{"compound": "NH3 adsorbed on CsCl-type RuSi(110), Ru/Si termination, N precoverage 6.2 nm⁻²", "system": "periodic surface cell of 0.97 square nanometres", "method": "r²SCAN+rVV10//rev-vdW-DF2", "remark": "the same calculation in rev-vdW-DF2 missed its lab check on clean surfaces; the surface itself rearranges", "adsorption energy ΔE_ads (exothermic negative) [eV]": -1.53, "adsorption energy penalty vs. the clean surface (positive = weaker binding) [eV]": -0.43}
{"compound": "CH3OH adsorbed on Ir(111) precovered with 9.7 O per nm²", "system": "1.03 nm² cell", "method": "optB88-vdW//rev-vdW-DF2", "remark": "the same calculation in rev-vdW-DF2 missed its lab check on clean surfaces; the layer rearranges into a higher form than its reference, and a lower one may exist; the search may have missed a lower arrangement of the layer", "adsorption energy ΔE_ads (exothermic negative) [eV]": -0.66, "adsorption energy penalty vs. the clean surface (positive = weaker binding) [eV]": 0.06}
{"compound": "SiF3CH3 adsorbed on the NiSi (010) facet terminated by nickel and silicon (b axis shortest, c axis longest)", "method": "rev-vdW-DF2", "remark": "this method missed its lab check", "adsorption energy ΔE_ads (exothermic negative) [eV]": -0.27, "formation energy w.r.t. CH4(g) + SiH4(g) + HF(g) + H2(g) [eV]": -4.13}
{"compound": "HCHO adsorbed on Ru(0001) precovered with 2,4-dimethylpentadienyl at 1.3 per nm²", "system": "1.59 nm² cell, dmpd: 2,4-dimethylpentadienyl", "method": "rev-vdW-DF2", "remark": "this method missed its lab check on clean surfaces", "adsorption energy ΔE_ads (exothermic negative) [eV]": -1.49}
{"compound": "PH3 adsorbed on As-S dimer-terminated GaAs(100)-(2×2)", "system": "not dissociated, surface concentration 0.78E14 cm-2", "method": "RPBE-D3//r²SCAN+rVV10", "remark": "not checked against measurements; a bond of the surface opens", "adsorbate binding energy E_b (more negative = stronger binding) [eV]": -0.28}
{"compound": "RuO4 adsorbed on Si(110), with one H on each top Si atom", "system": "coverage 0.80 per nm², intact", "method": "rev-vdW-DF2//r²SCAN+rVV10", "remark": "not checked against measurements; at best metastable, as a reacted form is lower in r2SCAN+rVV10; a bond of the surface opens", "adsorbate binding energy E_b (more negative = stronger binding) [eV]": -2.46}
{"compound": "C2H5OH adsorbed on clean InAs(110)", "system": "not dissociated, surface concentration 0.64E14 cm-2", "method": "HSE06-D3//r²SCAN+rVV10", "remark": "the same calculation in r2SCAN+rVV10 missed its lab check", "adsorbate binding energy E_b (more negative = stronger binding) [eV]": -0.97}
{"compound": "TaCl5 on hydroxylated monoclinic HfO2(001) with 7.6 bridging OH per nm²", "system": "not dissociated, surface concentration 0.95E14 cm-2", "method": "r²SCAN+rVV10", "remark": "not checked against measurements", "adsorbate binding energy E_b (more negative = stronger binding) [eV]": -2.29}
{"compound": "AlFI2 adsorbed on Al-terminated D023-ZrAl3(110)", "method": "r²SCAN+rVV10//rev-vdW-DF2", "remark": "the same calculation in rev-vdW-DF2 missed its lab check", "adsorption energy ΔE_ads (exothermic negative) [eV]": -2.78, "ΔE_f [Al(s), HF(g), HI(g), H2(g) reference] [eV]": -5.93}
{"compound": "SiHCl3 on unpassivated AlN(10-10)", "system": "not dissociated, surface concentration 1.08E14 cm-2", "method": "RPBE-D3//r²SCAN+rVV10", "remark": "not checked against measurements; partly dissociated, with a bond stretched by over 18%; at best metastable, as a reacted form is lower in r2SCAN+rVV10", "adsorbate binding energy E_b (more negative = stronger binding) [eV]": -2.76}
{"compound": "MoO2(acac)2 adsorbed on Mo(110) precovered with 9.1 NH per nm²", "system": "1.75 nm² cell, acac: acetylacetonate", "method": "optB88-vdW//rev-vdW-DF2", "remark": "the same calculation in rev-vdW-DF2 missed its lab check on clean surfaces; the layer rearranges into a higher form than its reference, and a lower one may exist; the layer has a lower arrangement that the search missed", "adsorption energy ΔE_ads (exothermic negative) [eV]": -4.76}
{"compound": "SiHCl3 adsorbed on Si-terminated tetragonal MoSi2(112) precovered with 5.6 I per nm²", "system": "1.24 nm² cell", "method": "RPBE//rev-vdW-DF2", "remark": "the same calculation in rev-vdW-DF2 missed its lab check on clean surfaces; the surface itself rearranges; the search may have missed a lower arrangement of the layer", "adsorption energy ΔE_ads (exothermic negative) [eV]": 0.27, "adsorption energy penalty vs. the clean surface (positive = weaker binding) [eV]": 0.05}
{"compound": "Ti(CH3)Cl3* on Al-terminated Al3Ti(110) precovered by CH3* at 7.1 nm⁻²", "system": "periodic surface cell of 1.4 square nanometres", "method": "RPBE//rev-vdW-DF2", "remark": "the same calculation in rev-vdW-DF2 missed its lab check on clean surfaces; an adsorbed state may be short-lived; the layer has a lower arrangement that the search missed; the search may have missed a lower arrangement of the layer; the layer is metastable", "adsorption energy ΔE_ads (exothermic negative) [eV]": 0.20}
{"compound": "PtF6 adsorbed on Si-terminated PtSi(011) (axes b < a < c) precovered with 2.5 H per nm²", "system": "periodic surface cell of 1.58 square nanometres", "method": "optB88-vdW//rev-vdW-DF2", "remark": "the same calculation in rev-vdW-DF2 missed its lab check on clean surfaces; it may split as it lands", "adsorption energy ΔE_ads (exothermic negative) [eV]": -6.70}
{"compound": "CO* on Al/Co-terminated CoAl(110) precovered with 13.2 Al*/nm²", "system": "periodic surface cell of 0.91 square nanometres", "method": "r²SCAN+rVV10//rev-vdW-DF2", "remark": "the same calculation in rev-vdW-DF2 missed its lab check on clean surfaces; the slab's lower magnetic state isn't used", "adsorption energy ΔE_ads (exothermic negative) [eV]": -1.49, "adsorption energy penalty vs. the clean surface (positive = weaker binding) [eV]": 1.04}
{"compound": "SiH2(NEt2)2 adsorbed on fluorinated bixbyite Y2O3(111), with 3.1 bridging F per nm²", "system": "not dissociated, surface concentration 0.52E14 cm-2", "method": "rev-vdW-DF2//r²SCAN+rVV10", "remark": "not checked against measurements", "adsorbate binding energy E_b (more negative = stronger binding) [eV]": -1.58}
{"compound": "Al(dmap)(CH3)2 adsorbed on Al-terminated θ-CuAl2(001) precovered with 3.3 dmap per nm²", "system": "1.83 nm² cell, dmap: 1-dimethylamino-2-propoxide", "method": "r²SCAN+rVV10//rev-vdW-DF2", "remark": "the same calculation in rev-vdW-DF2 missed its lab check on clean surfaces", "adsorption energy ΔE_ads (exothermic negative) [eV]": -0.62}
{"compound": "acetic acid adsorbed on Ge(111), with one H on each top Ge atom", "system": "not dissociated, surface concentration 0.80E14 cm-2", "method": "RPBE-D3//r²SCAN+rVV10", "remark": "not checked against measurements", "adsorbate binding energy E_b (more negative = stronger binding) [eV]": -0.20}
{"compound": "N2 adsorbed on fluorinated bixbyite In2O3(111), with 3.4 bridging F per nm²", "system": "coverage 0.56 per nm², intact", "method": "ωB97M-V//r²SCAN+rVV10", "remark": "not checked against measurements", "adsorbate binding energy E_b (more negative = stronger binding) [eV]": -0.26}
{"compound": "Al(C2H5)3 adsorbed on the PF3-precovered (2.9 nm⁻²), Al/Ir-terminated IrAl(110) surface", "system": "periodic surface cell of 1.02 square nanometres", "method": "RPBE//rev-vdW-DF2", "remark": "the same calculation in rev-vdW-DF2 missed its lab check on clean surfaces; a bond is so stretched that an adsorbate may be little more than its pieces; an adsorbed state may be short-lived; it may split as it lands", "adsorption energy ΔE_ads (exothermic negative) [eV]": 0.92, "adsorption energy penalty vs. the clean surface (positive = weaker binding) [eV]": 1.50}
{"compound": "HBr adsorbed on fluorinated MgO(111), with 13.1 bridging F per nm²", "system": "coverage 1.09 per nm², intact", "method": "HSE06-D3//r²SCAN+rVV10", "remark": "not checked against measurements", "adsorbate binding energy E_b (more negative = stronger binding) [eV]": -0.22}
{"compound": "single I atom on the (111) facet of Al3Sc terminated by both Al and Sc, precovered with 6.0 I per square nanometre", "system": "periodic surface cell of 1.16 square nanometres", "method": "optB88-vdW//rev-vdW-DF2", "remark": "the same calculation in rev-vdW-DF2 missed its lab check on clean surfaces", "adsorption energy ΔE_ads (exothermic negative) [eV]": -2.21, "adsorption energy penalty vs. the clean surface (positive = weaker binding) [eV]": 0.85}
{"compound": "WF6 adsorbed on GaN(0001) with 3/4 ML F (three F per four top Ga atoms)", "system": "not dissociated, surface concentration 0.95E14 cm-2", "method": "rev-vdW-DF2//r²SCAN+rVV10", "remark": "not checked against measurements; the slab has an unscreened polarization field; a bond of the surface opens", "adsorbate binding energy E_b (more negative = stronger binding) [eV]": -0.69}
{"compound": "SiH3Cl adsorbed on Si-terminated MnP-type RhSi(011) (axes b < a < c) precovered with 4.4 CH2CHCH2 per nm²", "system": "1.58 nm² cell", "method": "RPBE//rev-vdW-DF2", "remark": "the same calculation in rev-vdW-DF2 missed its lab check on clean surfaces; an adsorbed state may be short-lived", "adsorption energy ΔE_ads (exothermic negative) [eV]": 0.12}